1. the aqueous cleavage of the Ge-O bond of Ge(OH)3-OH by HCl, 3 further explicit waters, etchant at 1 mol/L, its parts already together, associative path: PBE0-D3(BJ)/SMD//B3LYP-D4 (remark: this method missed its lab check; in ωB97M-V/SMD it lies below a neighboring minimum, so is no barrier from that side) Gibbs free energy of the second transition state (H transfer) relative to the separated reactants at 25 °C 12.0 kJ mol⁻¹
2. aqueous oxidation of the Si-H bond of Si-H on the dimer of a nine-atom cage cut from Si(100) and capped with H (a cluster model of silicon) by HO2⁻, 3 extra explicit H2O, [etchant] = 1 M, multistep oxidation pathway: ωB97M-V/C-PCM//B3LYP-D4 (remark: this method missed its lab check; probably too high, as this functional overestimates saddles with a long O-O bond) G(TS2) − G(separated reactants) for H–O bond making, Si–H and O–O bond breaking and H transfer at 25 °C 85.4 kJ mol⁻¹
3. cleavage of the Zr–O bond by H2SO4 in water for the Zr(OH)3-OZr(OH)3 cluster model of ZrO2, with 3 extra waters treated explicitly, 1 mol L⁻¹ preassembled etchant, metal first coordinates the incoming group: ωB97M-V/SMD//B3LYP-D4 (remark: this method missed its lab check; in ωB97M-V/SMD it lies below a neighboring minimum, so is no barrier from that side; includes the metal's uptake of water; the metal may hold too few waters; forms with a further bridge, which can be much lower, were left out) Gibbs free energy of the second transition state (H transfer) relative to the separated reactants at 25 °C -128.7 kJ mol⁻¹
4. B–O bond scission via acidic hydrolysis with H3O⁺(aq) in the BF2–OSi(OH)3 cluster model of borosilicate glass, 3 extra explicit H2O, [etchant] = 1 M, associative pathway: ωB97M-V/SMD//B3LYP-D4 (remark: this method missed its lab check; in ωB97M-V/SMD it lies below a neighboring minimum, so is no barrier from that side; probably too high, as the hydronium must stay beside the bond) Gibbs free energy of the second transition state (H transfer) relative to the separated reactants at 25 °C 8.0 kJ mol⁻¹
5. Si–Si bond cleavage by aqueous HF2⁻ at the (111)-like Si(OH)-Si corner site of the H-terminated Si10 cage cluster, 3 extra explicit H2O, [etchant] = 1 M, associative pathway: ωB97M-V/C-PCM//B3LYP-D4 (remark: this method missed its lab check; no saddle was found, so a constrained structure stands in for it) G_rel(TS2) for Si-Si scission and H transfer (T = 25 °C, isolated reactants = 0) 65.5 kJ mol⁻¹
6. the aqueous cleavage of the Si-N bond of Si(OH)3-NHSiF3 (a cluster model of silicon nitride) by HF with H3O⁺, 3 further explicit waters, etchant at 1 mol/L, its parts already together, associative path: LC-ωPBE-D3(BJ)/SMD//B3LYP-D4 (remark: this method missed its lab check; in ωB97M-V/SMD it lies below a neighboring minimum, so is no barrier from that side) Gibbs free energy of the second transition state (H transfer) relative to the separated reactants at 25 °C 33.5 kJ mol⁻¹
7. the aqueous cleavage of the Si-O bond of Si(OH)3-OSiH3 (a cluster model of SiO2) by HF with acetic acid, 3 further explicit waters, etchant at 1 mol/L, its parts already together, associative path: PBE0-D3(BJ)/SMD//B3LYP-D4 (remark: this method missed its lab check; in ωB97M-V/SMD it lies below a neighboring minimum, so is no barrier from that side) Gibbs free energy of the second transition state (H transfer) relative to the separated reactants at 25 °C 29.0 kJ mol⁻¹, ΔG_TS4 relative to the sum of the isolated reactants (Si-O scission, T = 25 °C) 47.1 kJ mol⁻¹
8. the aqueous cleavage of the Si-N bond of SiCl(OH)2-NHSiH3 (a cluster model of nitride with leftover Cl) by water, 3 further explicit waters, in pure water, associative path: DLPNO-CCSD(T)/CBS//B3LYP-D4 plus ωB97M-V/SMD solvation (remark: this method missed its lab check; in ωB97M-V/SMD it lies below a neighboring minimum, so is no barrier from that side) Gibbs free energy of the second transition state (H transfer) relative to the separated reactants at 25 °C 58.7 kJ mol⁻¹, free energy of the third activated complex (H transfer) relative to the sum of the individual reactant free energies at 25 °C 63.2 kJ mol⁻¹
9. aqueous cleavage of the Si-O bond of Si(CH2NH2)(OH)2-OSiH3 (a cluster model of a low-k film or a silane's monolayer) by HF with H3O⁺, microsolvated by 3 additional H2O, c(preassociated etchant) = 1 mol/L, associative path: ωB97M-V/C-PCM//B3LYP-D4 (remark: this method missed its lab check; in ωB97M-V/SMD it lies below a neighboring minimum, so is no barrier from that side) Gibbs free energy of the second transition state (H transfer) relative to the separated reactants at 25 °C -87.1 kJ mol⁻¹
10. aqueous Si–N cleavage of the Si(NH2)3-NH2 cluster model of SiN_x with water as the reactant and H2SO4 as the promoter, microsolvated by 3 additional H2O, c(preassociated etchant) = 1 mol/L, associative path: PBE0-D3(BJ)/SMD//B3LYP-D4 (remark: this method missed its lab check; in ωB97M-V/SMD it lies below a neighboring minimum, so is no barrier from that side) Gibbs free energy of the second transition state (H transfer) relative to the separated reactants at 25 °C -77.7 kJ mol⁻¹
11. Si–N bond cleavage in the silicon oxynitride cluster model Si(OSiH3)2(OH)-NHSiH3 by HF in aqueous solution, 3 extra explicit H2O, [etchant] = 1 M, associative pathway: ωB97M-V/SMD//B3LYP-D4 (remark: this method missed its lab check; in ωB97M-V/SMD it lies below a neighboring minimum, so is no barrier from that side) Gibbs free energy of the second transition state (H transfer) relative to the separated reactants at 25 °C 45.8 kJ mol⁻¹
12. Si–O bond scission in aqueous Si(OSiH3)2(OH)-OSiH3, a molecular model of SiO2, by H2O with the aid of H2SO4, microsolvated by 3 additional H2O, c(preassociated etchant) = 1 mol/L, associative path: LC-ωPBE-D3(BJ)/SMD//B3LYP-D4 (remark: this method missed its lab check; in ωB97M-V/SMD it lies below a neighboring minimum, so is no barrier from that side) Gibbs free energy of the second transition state (H transfer) relative to the separated reactants at 25 °C 62.2 kJ mol⁻¹